{"compound": "orthorhombic Tl2MoSe4", "space_group": "Pnma", "method": "r2SCAN", "magnetization M [μB per atom]": 0.00}
{"compound": "monoclinic AgAu2NpSe6", "space_group": "C2/m", "method": "r2SCAN+rVV10", "maximum local moment m_max [μB]": 3.05, "magnetisation μ_0M [T]": 0.14, "absolute DOS spin polarization at E_F [%]": 84, "energy of the lowest non-ferromagnetic order relative to the ferromagnetic state [meV per magnetic atom]": 7}
{"compound": "triclinic SiBAsO6", "space_group": "P1", "method": "HSE06", "calculated bandgap [eV]": 6.24}
{"compound": "monoclinic Cr2GeO5", "space_group": "P21/c", "method": "r2SCAN+U", "maximum local moment m_max [μB]": 2.42, "energy of the lowest non-ferromagnetic order relative to the ferromagnetic state [meV per magnetic atom]": -27}
{"compound": "tetragonal Mg5Be7As8", "space_group": "P-42m", "method": "r2SCAN+rVV10", "V/N [Å3/atom]": 18.6}
{"compound": "GeSeS3", "space_group": "P1", "method": "r2SCAN+rVV10", "V/N [Å3/atom]": 25.1}
{"compound": "GaCl2F", "space_group": "C2/m", "method": "r2SCAN+rVV10", "calculated bandgap [eV]": 3.71}
{"compound": "triclinic Bi2NiS5", "space_group": "P-1", "method": "r2SCAN+rVV10", "density [g/cm3]": 5.87, "energy above the lowest-energy combination of other phases [meV atom⁻¹]": 80, "atomization energy per atom [eV/atom]": 3.55, "total density of states (TDOS) at E_F [per eV per atom]": 0.08}